formula	symmetry	system	theory	remark	mean electron mass [electron masses]	expt.
Y2GaInN4	I-4m2	-	AM05	-	0.20	-
BiSbO4 (bismuth antimonate)	Cmmm	-	r²SCAN+SOC	doubtful	0.37	-
HfTiSi2O8	Immm	-	RPBE	-	0.79	-
Ga4N3Cl3	-	sheet, +1% uniaxial strain along a shortest lattice vector	DFT (LDA)	-	0.36	-
CaCdAsI	Pmm2	-	DFT-PBE	-	0.23	-
Li2SeO4 (lithium selenate)	Cmcm	-	DFT-PBE	-	0.75	-
ordered Cs0.5Na0.5Cl	Cmcm	-	DFT-r2SCAN	-	0.43	-
Ga3TeSeS	-	atomically thin sheet, under an in-plane biaxial strain of +1.5%	GLLB-SC	-	0.21	-
ordered Cs0.6Rb0.4Cl	P4/mmm	-	DFT-PBEsol	-	0.36	-
HfSiO4	Cmmm	at 5 GPa	GLLB-SC	-	0.61	-
Rb3NaLi4S4	P-43m	-	DFT-PBE	-	0.35	-
LaScTa2O8	Cm	[100] axis strained uniaxially by +1%	BLYP	-	1.53	-
ordered CdSe0.75Te0.25	Cm	-	WC	-	0.05	-
CdZnAl4O8	F-43m	[110] axis strained uniaxially by +3%	DFT-PBE	-	0.31	-
monoclinic hafnium oxide	P2_1/c	-	DFT-PBE	-	1.46	-
SnGeF2I2	R-3m	-	rev-vdW-DF2	-	0.55	-
MgTiO3 (magnesium titanate)	Cm	-	DFT (LDA)	-	3.03	-
CdGePb2O4	I4mm	-	DFT (LDA)	-	2.10	-
Sr2TiSnO6	I4/m	-4.5% biaxial strain in the (100) plane, other dimensions held	optB88-vdW	doubtful	0.75	-
BiAsN2F2	C2/c	[001]–[010] shear strain: +4.5%	PBE+D3	doubtful: the k-points may have missed a band edge, or a crossing of bands	0.82	-
BP (boron phosphide)	P-6m2	-2% biaxial strain parallel to (0001)	LDA (VWN)	-	0.29	unstrained BP (zincblende, F-43m): electron mass 0.67 m_e (300 K)
ordered In0.25Ga0.75Te	P3m1	-	PBE+D3(BJ)	doubtful: the gap is so narrow that the bands may be inverted	0.29	-
hexagonal lanthanum oxide	-	-3% biaxial strain parallel to (0001)	DFT-PBE	-	1.21	-
In2GaAlO6	P-6m2	+2% biaxial strain parallel to (11-20)	rSCAN	-	0.25	-
In2AlGaN4	P3m1	-	DFT-PBE	-	0.10	-
PbAl2HfO6	I-42m	-	mBJ	-	1.12	-
Ge2SnSiO8	Immm	-1.6% biaxial strain parallel to (010)	DFT-PBEsol	-	0.28	-
NaI	Fm-3m	-	PBE+D3	-	0.28	-
InAl2As3	C222	-	DFT (LDA)	-	0.07	-
CSi2O6	C222	at 2 GPa	DFT (LDA)	-	0.55	-
cubic lead hafnate	Pm-3m	pressure: 3 GPa	GLLB-SC	-	0.33	-
Ga3AlN4	Pm	-1% biaxial strain in the (001) plane	PBE+D3	-	0.21	-